KRbSSiTe2 [C2/m] was studied in r2SCAN+rVV10, where its mean Bader basin volume (Rb) equals 30.7 Å³, its mean Bader basin volume (K) equals 23.2 Å³, its mean Bader basin volume (Si) equals 11.7 Å³, its mean Bader basin volume (Te) equals 54.9 Å³ and its mean Bader basin volume (S) equals 37.0 Å³. CrGeIn2Se6 [C2/c] was studied in r2SCAN+rVV10, where its mean Bader basin volume (In) equals 20.8 Å³, its mean Bader basin volume (Cr) equals 11.1 Å³, its mean Bader basin volume (Ge) equals 15.3 Å³ and its mean Bader basin volume (Se) equals 29.8 Å³. CaBe2Ge2-type Ir2Si2Y was studied in DFT-r2SCAN, where its mean Bader basin volume (Y) equals 14.3 Å³, its mean Bader basin volume (Ir) equals 23.8 Å³ and its mean Bader basin volume (Si) equals 10.5 Å³. Within DFT-r2SCAN, Al6LaPt [P4/mmm] is found to have a mean Bader basin volume (La) of 23.6 Å³, a mean Bader basin volume (Pt) of 38.9 Å³ and a mean Bader basin volume (Al) of 15.0 Å³. AsB2Ca3Pd9 [P-3m1] was studied in DFT-r2SCAN, where its mean Bader basin volume (Ca) equals 13.3 Å³, its mean Bader basin volume (Pd) equals 20.4 Å³, its mean Bader basin volume (B) equals 6.4 Å³ and its mean Bader basin volume (As) equals 20.1 Å³. Within r2SCAN+U, CuMn2O8P2 [P-1] is found to have a mean Bader basin volume (Cu) of 11.6 Å³, a mean Bader basin volume (Mn) of 11.1 Å³, a mean Bader basin volume (P) of 2.7 Å³ and a mean Bader basin volume (O) of 14.3 Å³. Within DFT-r2SCAN, MgRhSrZn2 [P4/mmm] is found to have a mean Bader basin volume (Sr) of 21.8 Å³, a mean Bader basin volume (Mg) of 10.8 Å³, a mean Bader basin volume (Rh) of 34.8 Å³ and a mean Bader basin volume (Zn) of 23.6 Å³. Within DFT-r2SCAN, AgSr8Zn2 [C2/m] is found to have a mean Bader basin volume (Sr) of 31.3 Å³, a mean Bader basin volume (Ag) of 67.5 Å³ and a mean Bader basin volume (Zn) of 62.8 Å³. Within DFT-r2SCAN, Ruddlesden–Popper Eu2Na2O10Ti3 is found to have a mean Bader basin volume (Na) of 9.2 Å³, a mean Bader basin volume (Eu) of 15.2 Å³, a mean Bader basin volume (Ti) of 6.7 Å³ and a mean Bader basin volume (O) of 13.7 Å³. Within DFT-r2SCAN, AuBe2Pt3 [P4/mmm] is found to have a mean Bader basin volume (Pt) of 19.2 Å³, a mean Bader basin volume (Au) of 16.8 Å³ and a mean Bader basin volume (Be) of 1.9 Å³. C7H13NO2S2 [P2_1] was studied in r2SCAN+rVV10, where its mean Bader basin volume (C) equals 7.7 Å³, its mean Bader basin volume (H) equals 5.6 Å³, its mean Bader basin volume (O) equals 17.1 Å³, its mean Bader basin volume (N) equals 9.1 Å³ and its mean Bader basin volume (S) equals 24.0 Å³. Within DFT-r2SCAN, CuN4ReSr2 [P2_1/m] is found to have a mean Bader basin volume (Sr) of 17.1 Å³, a mean Bader basin volume (Cu) of 13.7 Å³, a mean Bader basin volume (Re) of 12.3 Å³ and a mean Bader basin volume (N) of 15.6 Å³. C8H20AlN3 [P-1] was studied in r2SCAN+rVV10, where its mean Bader basin volume (N) equals 10.4 Å³, its mean Bader basin volume (H) equals 6.8 Å³, its mean Bader basin volume (Al) equals 4.7 Å³ and its mean Bader basin volume (C) equals 9.8 Å³. AuCu2Rh [P4/mmm] was studied in DFT-r2SCAN, where its mean Bader basin volume (Rh) equals 15.4 Å³, its mean Bader basin volume (Cu) equals 10.6 Å³ and its mean Bader basin volume (Au) equals 17.7 Å³. C2H4ONF [P-1] was studied in r2SCAN+rVV10, where its mean Bader basin volume (C) equals 6.3 Å³, its mean Bader basin volume (H) equals 4.1 Å³, its mean Bader basin volume (O) equals 16.5 Å³, its mean Bader basin volume (N) equals 15.5 Å³ and its mean Bader basin volume (F) equals 15.2 Å³. Cl3InPb [R-3] was studied in r2SCAN+rVV10, where its mean Bader basin volume (Pb) equals 26.3 Å³, its mean Bader basin volume (In) equals 30.0 Å³ and its mean Bader basin volume (Cl) equals 31.2 Å³. Ag5Al2F12 [C2/m] was studied in DFT-r2SCAN, where its mean Bader basin volume (Ag) equals 18.7 Å³, its mean Bader basin volume (Al) equals 3.1 Å³ and its mean Bader basin volume (F) equals 13.6 Å³. Within r2SCAN+rVV10, Br6CsNaPt [P312] is found to have a mean Bader basin volume (Cs) of 39.6 Å³, a mean Bader basin volume (Na) of 9.3 Å³, a mean Bader basin volume (Pt) of 16.1 Å³ and a mean Bader basin volume (Br) of 38.7 Å³. Within r2SCAN+rVV10, Cl4CsSnTl [I4mm] is found to have a mean Bader basin volume (Cs) of 40.5 Å³, a mean Bader basin volume (Tl) of 35.6 Å³, a mean Bader basin volume (Sn) of 20.9 Å³ and a mean Bader basin volume (Cl) of 34.8 Å³. Within r2SCAN+U+rVV10, Cl6CsMgMn [C2] is found to have a mean Bader basin volume (Cs) of 38.6 Å³, a mean Bader basin volume (Mg) of 5.5 Å³, a mean Bader basin volume (Mn) of 9.6 Å³ and a mean Bader basin volume (Cl) of 31.4 Å³. Within DFT-r2SCAN, Hf3O8Sr2 [C2/m] is found to have a mean Bader basin volume (Sr) of 18.0 Å³, a mean Bader basin volume (Hf) of 10.2 Å³ and a mean Bader basin volume (O) of 16.3 Å³. Zr4Pd3Pt [Pm] was studied in DFT-r2SCAN, where its mean Bader basin volume (Zr) equals 14.4 Å³, its mean Bader basin volume (Pd) equals 22.9 Å³ and its mean Bader basin volume (Pt) equals 25.7 Å³. GaGeSc2 [Amm2] was studied in DFT-r2SCAN, where its mean Bader basin volume (Sc) equals 12.4 Å³, its mean Bader basin volume (Ga) equals 25.4 Å³ and its mean Bader basin volume (Ge) equals 27.6 Å³. AgOY [P4/nmm] was studied in DFT-r2SCAN, where its mean Bader basin volume (Ag) equals 27.2 Å³, its mean Bader basin volume (Y) equals 14.2 Å³ and its mean Bader basin volume (O) equals 13.7 Å³.